Co-decorated (11-21)[1-100] symmetric tilt grain boundary in hcp Ru, 1.19 solutes per nm² of boundary | DFT-PBEsol (remark: the same calculation in r2SCAN missed its lab check) | segregation energy from its most stable site in bulk Ru (negative if bound) (most stable site) -0.24 eV